Calculated properties

crystal  space group  functional  result
Mg₈AgSn₂ intermetallic  No. 12  r2SCAN meta-GGA  resistivity times mean free path along worst axis 20.2 ×10⁻¹⁶ Ω m²
LaPd2Au  R-3m  r2SCAN meta-GGA  resistivity times mean free path along worst axis 28.2 ×10⁻¹⁶ Ω m²
Sc2CrCo3  P63/mmc  r2SCAN meta-GGA  resistivity times mean free path along worst axis 25.1 ×10⁻¹⁶ Ω m²; spin polarisation of current 3 %
Zr₆ZnGa₂ intermetallic  No. 189  r2SCAN meta-GGA  resistivity times mean free path along worst axis 30.6 ×10⁻¹⁶ Ω m²
Sc₂Cu₃Al intermetallic  No. 194  r2SCAN meta-GGA  resistivity times mean free path along worst axis 14.1 ×10⁻¹⁶ Ω m²
La₂Ir₃Sn₅ intermetallic  No. 36  r2SCAN meta-GGA  resistivity times mean free path along worst axis 58.0 ×10⁻¹⁶ Ω m²
La5Mg8Ge8  C2/m  r2SCAN meta-GGA  resistivity times mean free path along worst axis 142 ×10⁻¹⁶ Ω m²
Ba₂PdPt₃Zn₄ intermetallic  No. 115  r2SCAN meta-GGA  resistivity times mean free path along worst axis 53.4 ×10⁻¹⁶ Ω m²
Ti₂Mn₆Ca₇SrO₂₃  No. 1  r²SCAN+U  resistivity times mean free path along worst axis 104 ×10⁻¹⁶ Ω m²; spin polarisation of current 100 %
Ba₂Sr₂Au intermetallic  No. 123  r2SCAN meta-GGA  resistivity times mean free path along worst axis 39.8 ×10⁻¹⁶ Ω m²
Pt5PbSi  P4/mmm  r2SCAN meta-GGA  resistivity times mean free path along worst axis 40.8 ×10⁻¹⁶ Ω m²
La₈Si₅Sb  No. 82  r2SCAN meta-GGA  resistivity times mean free path along worst axis 75.4 ×10⁻¹⁶ Ω m²
Pd₃PtGe (palladium platinum germanide)  No. 12  r2SCAN meta-GGA  resistivity times mean free path along worst axis 20.7 ×10⁻¹⁶ Ω m²
Cu₃Mn₄O₁₂ (copper manganese oxide)  No. 71  r²SCAN+U  resistivity times mean free path along worst axis 174 ×10⁻¹⁶ Ω m²; spin polarisation of current 60 %
Ti₂CrMn₅B₂ (titanium chromium manganese boride)  No. 127  r2SCAN meta-GGA  resistivity times mean free path along worst axis 40.7 ×10⁻¹⁶ Ω m²; spin polarisation of current 23 %
RbBi₄S₆ (rubidium bismuth sulfide)  No. 63  r²SCAN+rVV10  resistivity times mean free path along worst axis 561 ×10⁻¹⁶ Ω m²
Sc₅Ni₄Ru intermetallic  No. 123  r2SCAN meta-GGA  resistivity times mean free path along worst axis 10.8 ×10⁻¹⁶ Ω m²
La₄Au₂N (lanthanum gold nitride)  No. 64  r2SCAN meta-GGA  resistivity times mean free path along worst axis 77.9 ×10⁻¹⁶ Ω m²
Sr2Mg5Ga3  P-4m2  r2SCAN meta-GGA  resistivity times mean free path along worst axis 54.3 ×10⁻¹⁶ Ω m²
RhCuGe (rhodium copper germanide)  No. 129  r2SCAN meta-GGA  resistivity times mean free path along worst axis 34.7 ×10⁻¹⁶ Ω m²
Sr₂PdGa₅ intermetallic  No. 63  r2SCAN meta-GGA  resistivity times mean free path along worst axis 58.3 ×10⁻¹⁶ Ω m²
V12AuGa3  Pmmm  r2SCAN meta-GGA  resistivity times mean free path along worst axis 25.8 ×10⁻¹⁶ Ω m²
ScMg3Pd6  P21/m  r2SCAN meta-GGA  resistivity times mean free path along worst axis 27.6 ×10⁻¹⁶ Ω m²
Mo₂RhPt intermetallic  No. 25  r2SCAN meta-GGA  resistivity times mean free path along worst axis 12.6 ×10⁻¹⁶ Ω m²
BaSrSb4  Pm  r²SCAN+rVV10  resistivity times mean free path along worst axis 989 ×10⁻¹⁶ Ω m²
Y2Mg3Au4  P-3m1  r2SCAN meta-GGA  resistivity times mean free path along worst axis 19.2 ×10⁻¹⁶ Ω m²
SrAl3  Pmmn  r2SCAN meta-GGA  resistivity times mean free path along worst axis 75.2 ×10⁻¹⁶ Ω m²
Sr₆P₃F  No. 36  r²SCAN+rVV10  resistivity times mean free path along worst axis 114 ×10⁻¹⁶ Ω m²; spin polarisation of current 49 %
Sr₄CuSn₈ intermetallic  No. 25  r2SCAN meta-GGA  resistivity times mean free path along worst axis 68.9 ×10⁻¹⁶ Ω m²
Ta₅NbC₄ (tantalum niobium carbide)  No. 12  r2SCAN meta-GGA  resistivity times mean free path along worst axis 37.0 ×10⁻¹⁶ Ω m²
Mg₃Ag₂Ga₄ intermetallic  No. 12  r2SCAN meta-GGA  resistivity times mean free path along worst axis 22.0 ×10⁻¹⁶ Ω m²
Sr₂SbO₂Se₂  No. 12  r2SCAN meta-GGA  resistivity times mean free path along worst axis 566 ×10⁻¹⁶ Ω m²